- TaCrPt₂ (#123): r²SCAN μ_Ta -0.40 Bohr magnetons, μ_Cr 2.65 Bohr magnetons, μ_Pt 0.06 Bohr magnetons
- Na₂Ni₂USe₄ (#2): r²SCAN μ_Ni 0.92 Bohr magnetons, μ_U -2.01 Bohr magnetons